Computed values

(0001) LaF<sub>3</sub>, ligand transfer F* + SiCl4 → Cl* + SiFCl3, which hands Cl to a top La atom (originally bonded to 9 F), 1.33 nm² surface cell by r2SCAN+rVV10 (remark: other bonds change too) -> equilibrium length of the newly formed Cl-La bond in the optimized product structure 2.92 Å